Q: What does r2SCAN meta-GGA give for a vacancy of O next to a vacancy of O in theta-Al2O3 (C2/m) (in its lowest form at each charge) (remark: not checked against measurements)?
A: The relaxation volume (charge -1, Fermi level at the valence band top) is -1.3 Å³ and the relaxation volume (charge -1, Fermi level at the conduction band bottom) is -8.4 Å³.

Q: What does DFT (PBEsol) give for tungsten in an interstitial position (W_{i}) in c-Si (lowest-energy state along the hop path) (remark: the same calculation in r2SCAN missed its lab check)?
A: The relaxation volume (charge +1, Fermi level at the valence band top) is 3.0 Å³ and the relaxation volume (charge +1, Fermi level at the conduction band bottom) is 0.0 Å³.

Task: estimate the r2SCAN meta-GGA result for carbon in an interstitial position (C_{i}) in TiAl3 (I4/mmm, tetragonal) (lowest-energy site, C coordinated by 4 Al and 2 Ti) (remark: rough, from a coarse k-mesh).
Answer: relaxation volume 4.9 Å³

Q: What does r2SCAN meta-GGA give for off-center N on Al's site in ZrAl (Cmcm) (remark: may depend on the cell's size)?
A: The relaxation volume (192-site supercell) is -4.8 Å³, the distance from the defect atom to the nearest Zr atom is 2.09 Å and the displacement of the N defect atom from the center of its site is 1.13 Å.

Task: estimate the r2SCAN meta-GGA result for W on Ta's site next to a vacancy of Ta in Ta (Im-3m) (in the lowest form on its migration path) (remark: the same calculation in PBEsol missed its lab check).
Answer: relaxation volume -10.5 Å³

Task: estimate the r2SCAN (VASP) result for zirconium substituting for silicon at a (0001) quadruple Shockley-type stacking fault, (4,4) in Zhdanov notation, in SiC (P6_3mc, hexagonal) (polytype 4H, Zhdanov numbers along the outward normal of the Si face, net charge 0).
Answer: relaxation volume (far from the fault) 10.8 Å³

Q: What does r2SCAN meta-GGA give for cadmium on the aluminum site (Cd_{Al}) in CsCl-type RuAl (remark: not checked against measurements)?
A: The relaxation volume is 6.2 Å³, the slope of the formation energy with tensile biaxial strain in the (001) plane is -93 meV/% and the slope of the formation energy with tensile strain under uniaxial stress along [100] is -32 meV/%.

Task: estimate the DD-r2SCAN result for Sn on In's site in bixbyite In2O3 (Ia-3) (in its lowest form at each charge) (remark: not checked against measurements).
Answer: relaxation volume (charge +1, Fermi level at the valence band top) -2.0 Å³, relaxation volume (charge +1, Fermi level at the conduction band bottom) 3.7 Å³, slope of the formation energy with tensile biaxial strain in the (001) plane (charge +1, Fermi level at the valence band top) 23 meV/%, slope of the formation energy with tensile strain under uniaxial stress along [110] (charge +1, Fermi level at the valence band top, minimum over orientations) 0 meV/% and slope of the formation energy with tensile strain under uniaxial stress along [110] (charge +1, Fermi level at the valence band top, maximum over orientations) 16 meV/%

Task: estimate the DD-r2SCAN result for fluorine on the oxygen site (F_{O}) in baddeleyite (ZrO2) (most favourable atomic arrangement for each defect charge) (remark: not checked against measurements).
Answer: relaxation volume (charge 0) 2.9 Å³

Task: estimate the r2SCAN meta-GGA result for an oxygen divacancy (Va_{O}–Va_{O}) in ferroelectric orthorhombic HfO2 (most favourable atomic arrangement for each defect charge) (remark: the pair may not be bound; not checked against measurements).
Answer: relaxation volume (charge +4, Fermi level at the valence band top) 0.4 Å³, relaxation volume (charge +4, Fermi level at the conduction band bottom) 7.5 Å³, slope of the formation energy with tensile biaxial strain in the (001) plane (charge +4, Fermi level at the valence band top) 31 meV/% and slope of the formation energy with tensile strain under uniaxial stress along [100] (charge +4, Fermi level at the valence band top) 15 meV/%

Q: What does DD-r2SCAN give for a boron–vacancy defect pair (B_{Si}–Va_{Si}) in zinc-blende Si0.5Ge0.5 (F-43m, cubic) (chemically ordered alloy, most stable configuration at every charge state) (remark: the spin is unsure; not checked against measurements)?
A: The relaxation volume (charge -1, Fermi level at the valence band top) is -24.4 Å³, the relaxation volume (charge -1, Fermi level at the conduction band bottom) is -21.8 Å³, the slope of the formation energy with tensile biaxial strain in the (001) plane (charge -1, Fermi level at the valence band top, minimum over orientations) is 153 meV/%, the slope of the formation energy with tensile biaxial strain in the (001) plane (charge -1, Fermi level at the valence band top, maximum over orientations) is 181 meV/%, the slope of the formation energy with tensile strain under uniaxial stress along [110] (charge -1, Fermi level at the valence band top, minimum over orientations) is 73 meV/% and the slope of the formation energy with tensile strain under uniaxial stress along [110] (charge -1, Fermi level at the valence band top, maximum over orientations) is 93 meV/%.

Q: What does r2SCAN meta-GGA give for a vacancy of Ga next to interstitial H in CuAu-I ordered InGaAs2 (P-4m2) (an ordered alloy, in its lowest form at each charge) (remark: not checked against measurements)?
A: The relaxation volume (charge -2, Fermi level at the valence band top) is -6.4 Å³, the relaxation volume (charge -2, Fermi level at the conduction band bottom) is -37.2 Å³, the slope of the formation energy with tensile biaxial strain in the (001) plane (charge -2, Fermi level at the valence band top) is 60 meV/%, the slope of the formation energy with tensile strain under uniaxial stress along [100] of the tetragonal cell (charge -2, Fermi level at the valence band top, minimum over orientations) is 28 meV/% and the slope of the formation energy with tensile strain under uniaxial stress along [100] of the tetragonal cell (charge -2, Fermi level at the valence band top, maximum over orientations) is 30 meV/%.

Q: What does r2SCAN meta-GGA give for ruthenium on the tin site (Ru_{Sn}) in rutile SnO2 (P4_2/mnm, tetragonal) (most favourable atomic arrangement for each defect charge) (remark: not checked against measurements)?
A: The relaxation volume (charge 0) is -4.1 Å³.

Q: What does DD-r2SCAN give for Y on Al's site in wurtzite AlN (P63mc) (in its lowest form at each charge) (remark: not checked against measurements)?
A: The relaxation volume (charge +1, Fermi level at the valence band top) is 12.4 Å³, the relaxation volume (charge +1, Fermi level at the conduction band bottom) is 19.4 Å³, the slope of the formation energy with tensile biaxial strain in the (001) plane (charge +1, Fermi level at the valence band top) is -200 meV/%, the slope of the formation energy with tensile strain under uniaxial stress along [100] (charge +1, Fermi level at the valence band top, minimum over orientations) is -75 meV/% and the slope of the formation energy with tensile strain under uniaxial stress along [100] (charge +1, Fermi level at the valence band top, maximum over orientations) is -62 meV/%.

Q: What does r2SCAN (VASP) give for Al_Au at the (111) intrinsic stacking fault in Au (Fm-3m, cubic)?
A: The relaxation volume (far from the fault) is -2.8 Å³.

Task: estimate the r2SCAN meta-GGA result for interstitial C in NiAl (Pm-3m) (another low site, C next to 2 Al and 4 Ni, 1.43 Å from the nearest ideal Al site) (remark: rough, from a coarse k-mesh).
Answer: relaxation volume 10.8 Å³

Q: What does r2SCAN meta-GGA give for titanium in an interstitial position (Ti_{i}) in wurtzite GaN (P6_3mc, hexagonal) (most favourable atomic arrangement for each defect charge) (remark: not checked against measurements)?
A: The relaxation volume (charge +3, Fermi level at the valence band top) is 17.3 Å³, the relaxation volume (charge +3, Fermi level at the conduction band bottom) is 34.4 Å³, the slope of the formation energy with tensile biaxial strain in the (001) plane (charge +3, Fermi level at the valence band top) is -426 meV/% and the slope of the formation energy with tensile strain under uniaxial stress along [100] (charge +3, Fermi level at the valence band top) is -144 meV/%.

Task: estimate the r2SCAN meta-GGA result for a vacancy–hydrogen defect pair (Va_{Ca}–H_{i}) in CaF2 (Fm-3m, cubic) (most favourable atomic arrangement for each defect charge) (remark: not checked against measurements).
Answer: relaxation volume (charge -1, Fermi level at the valence band top) 8.7 Å³, relaxation volume (charge -1, Fermi level at the conduction band bottom) -2.1 Å³, slope of the formation energy with tensile biaxial strain in the (001) plane (charge -1, Fermi level at the valence band top, minimum over orientations) -102 meV/%, slope of the formation energy with tensile biaxial strain in the (001) plane (charge -1, Fermi level at the valence band top, maximum over orientations) -54 meV/%, slope of the formation energy with tensile strain under uniaxial stress along [110] (charge -1, Fermi level at the valence band top, minimum over orientations) -30 meV/% and slope of the formation energy with tensile strain under uniaxial stress along [110] (charge -1, Fermi level at the valence band top, maximum over orientations) -14 meV/%

Task: estimate the DFT (PBEsol) result for nitrogen in an interstitial position (N_{i}) in face-centered cubic Pt (lowest-energy state along the hop path) (remark: this method missed its lab check).
Answer: relaxation volume 10.8 Å³

Q: What does RPBE give for Mg on Ta's site in rock-salt TaC (Fm-3m) (remark: not checked against measurements)?
A: The relaxation volume is -0.1 Å³, the slope of the formation energy with tensile biaxial strain in the (001) plane is 3 meV/% and the slope of the formation energy with tensile strain under uniaxial stress along [100] is 1 meV/%.

Q: What does HSE06 hybrid DFT give for a boron–hydrogen defect pair (B_{Si}–H_{i}) in β-Si3N4 (P6_3/m, hexagonal) (most favourable atomic arrangement for each defect charge) (remark: the pair may not be bound; not checked against measurements)?
A: The relaxation volume (charge -2, Fermi level at the valence band top) is -0.4 Å³, the relaxation volume (charge -2, Fermi level at the conduction band bottom) is -4.8 Å³, the slope of the formation energy with tensile biaxial strain in the (001) plane (charge -2, Fermi level at the valence band top) is -87 meV/%, the slope of the formation energy with tensile strain under uniaxial stress along [100] (charge -2, Fermi level at the valence band top, minimum over orientations) is -76 meV/% and the slope of the formation energy with tensile strain under uniaxial stress along [100] (charge -2, Fermi level at the valence band top, maximum over orientations) is 4 meV/%.

Q: What does r2SCAN meta-GGA give for hafnium on the nickel site (Hf_{Ni}) in CaF2-type NiSi2 (remark: not checked against measurements)?
A: The relaxation volume is 23.3 Å³, the slope of the formation energy with tensile biaxial strain in the (001) plane is -144 meV/% and the slope of the formation energy with tensile strain under uniaxial stress along [100] is -43 meV/%.

Q: What does HSE06 hybrid DFT give for Hg on Si's site in α-quartz SiO2 (P3221) (in its lowest form at each charge) (remark: a doubtful state; depends on the cell's size; not checked against measurements)?
A: The relaxation volume (charge 0) is 43.6 Å³, the slope of the formation energy with tensile biaxial strain in the (001) plane (charge 0) is -217 meV/%, the slope of the formation energy with tensile strain under uniaxial stress along [100] (charge 0, minimum over orientations) is -150 meV/% and the slope of the formation energy with tensile strain under uniaxial stress along [100] (charge 0, maximum over orientations) is -34 meV/%.

Task: estimate the HSE06 hybrid DFT result for an oxygen divacancy (Va_{O}–Va_{O}) in monoclinic Ga2O3 (most favourable atomic arrangement for each defect charge) (remark: not checked against measurements).
Answer: relaxation volume (charge 0) -4.9 Å³, slope of the formation energy with tensile biaxial strain in the (001) plane (charge 0) 171 meV/% and slope of the formation energy with tensile strain under uniaxial stress along [100] (charge 0) -85 meV/%

Q: What does r2SCAN (VASP) give for Se_Ge at the (111) intrinsic stacking fault in Ge (Fd-3m, cubic) (defect charge of 0)?
A: The relaxation volume (far from the fault) is 12.2 Å³.

Q: What does HSE06 hybrid DFT give for the germanium–vacancy pair (Ge_{C}–Va_{C}) in cubic diamond (C) (most favourable atomic arrangement for each defect charge)?
A: The relaxation volume (charge -1, Fermi level at the valence band top) is 5.4 Å³, the relaxation volume (charge -1, Fermi level at the conduction band bottom) is 4.5 Å³, the slope of the formation energy with tensile biaxial strain in the (001) plane (charge -1, Fermi level at the valence band top, minimum over orientations) is -314 meV/%, the slope of the formation energy with tensile biaxial strain in the (001) plane (charge -1, Fermi level at the valence band top, maximum over orientations) is -259 meV/%, the slope of the formation energy with tensile strain under uniaxial stress along [110] (charge -1, Fermi level at the valence band top, minimum over orientations) is -328 meV/% and the slope of the formation energy with tensile strain under uniaxial stress along [110] (charge -1, Fermi level at the valence band top, maximum over orientations) is 18 meV/%.

Task: estimate the r2SCAN meta-GGA result for hydrogen in an interstitial position (H_{i}) in zinc-blende AlAs (lowest-energy state along the hop path) (remark: not checked against measurements).
Answer: relaxation volume (charge -1, Fermi level at the valence band top) 0.6 Å³ and relaxation volume (charge -1, Fermi level at the conduction band bottom) 3.7 Å³

Q: What does HSE06 hybrid DFT give for bismuth on the hafnium site (Bi_{Hf}) in hafnon (HfSiO4) (most favourable atomic arrangement for each defect charge) (remark: not checked against measurements)?
A: The relaxation volume (charge 0) is 8.0 Å³.

Q: What does DD-r2SCAN give for Sn on Zn's site in wurtzite ZnO (P63mc) (in its lowest form at each charge) (remark: not checked against measurements)?
A: The relaxation volume (charge +2, Fermi level at the valence band top) is 11.6 Å³, the relaxation volume (charge +2, Fermi level at the conduction band bottom) is 16.6 Å³, the slope of the formation energy with tensile biaxial strain in the (001) plane (charge +2, Fermi level at the valence band top) is -169 meV/% and the slope of the formation energy with tensile strain under uniaxial stress along [100] (charge +2, Fermi level at the valence band top) is -46 meV/%.

Q: What does RPBE give for the titanium–vacancy pair (Ti_{Cu}–Va_{Cu}) in fcc Cu (lowest-energy state along the hop path) (remark: a rival form or path lies close; the same calculation in PBEsol missed its lab check)?
A: The relaxation volume is 0.3 Å³.

Q: What does r2SCAN meta-GGA give for a vacancy of O in hexagonal La2O3 (P-3m1) (in its lowest form at each charge) (remark: not checked against measurements)?
A: The relaxation volume (charge 0) is 6.7 Å³, the slope of the formation energy with tensile biaxial strain in the (001) plane (charge 0) is -58 meV/% and the slope of the formation energy with tensile strain under uniaxial stress along [100] (charge 0) is -11 meV/%.

Q: What does r2SCAN meta-GGA give for a calcium self-interstitial (Ca_{i}) in CaSi2 (R-3m, rhombohedral)?
A: The relaxation volume (192-site supercell) is 21.3 Å³, the distance from the defect atom to the nearest Si atom is 2.63 Å and the Bader charge of the Ca defect atom is 1.10 e.